Tl2Cu2TiSe4 in C2/m by SevenNet-0 (machine-learned potential) -> Voigt–Reuss–Hill shear modulus 6.37 GPa, VRH Young's modulus 17.39 GPa, Poisson's ratio (Voigt–Reuss–Hill average) 0.364, longitudinal sound velocity v_l (polycrystalline) 2.033 km/s, shear sound speed (polycrystalline) 0.941 km/s, Debye temperature from elastic constants 110.9 K
Ag2CuSnSe4 in I-4 by SevenNet-l3i5 (machine-learned potential) -> Voigt–Reuss–Hill shear modulus 11.61 GPa, VRH Young's modulus 32.33 GPa, C11 59.72 GPa, C12 47.42 GPa, C13 44.68 GPa, C33 56.41 GPa